Calculated properties

Within DFT-PBE, Ba1 Os1 Si1 (P4/nmm) is found to have a net magnetic moment μ of 0.0 μB per atom.